With HSE06, we obtain for an N vacancy with added F near the interface of Al2O3 on GaN(0001) (1.5 Å into the GaN from interface 1, the Ga face, (0001), of GaN against Al2O3) (remark: one site in one model; the defect moves or rebonds away from this site; includes a wider rearrangement of the stack; not checked against measurements) a binding energy (positive if bound) relative to interstitial F 5.1 Å into the GaN (Fermi level at the VBM of GaN) of 2.17 eV, a binding energy (positive if bound) relative to interstitial F 5.1 Å into the GaN (Fermi level at mid-gap of GaN) of 3.54 eV and a binding energy (positive if bound) relative to interstitial F 5.1 Å into the GaN (Fermi level at the CBM of GaN) of 2.34 eV.